Computed values

Within HSE06+D3, Al₂P₂SeS₇ (P4̄) is found to have a formation energy of -0.63 eV atom⁻¹.